DFT results

Calculations on Sc on Si's site next to a vacancy of Si in 4H-SiC in P63mc (on the hexagonal site of Si and the quasi-cubic site of Si, net spin 2 μB at charge -1 and 3 μB at charge -2, in a metastable form at charge -1) with DD-r2SCAN (remark: the same atoms are lower as another defect; may be a broken-symmetry spin state; the spin is unsure; the pair isn't bound at some charges) yield a generalised configuration coordinate offset ΔQ between the -1 and -2 charge states of 0.62 amu^½ Å and a maximum ionic displacement between the -1 and -2 charge states of 0.08 Å.
With r2SCAN, we obtain for Cd on C's site in C in Fd-3m (net spin 2 μB at charge 0 and 1 μB at charge -1) (remark: such values missed their lab check) an E(q = 0, Req of q = -1) − E(q = 0, Req of q = 0) of 0.09 eV, a Huang–Rhys factor in charge state 0, starting from the geometry of charge state -1 of 1.6, an effective phonon energy ħΩ in charge state 0, along the 0/-1 configuration coordinate of 54 meV, an E(q = -1, Req of q = 0) − E(q = -1, Req of q = -1) of 0.08 eV, a Huang–Rhys factor in charge state -1, starting from the geometry of charge state 0 of 1.5 and an effective phonon energy ħΩ in charge state -1, along the 0/-1 configuration coordinate of 54 meV.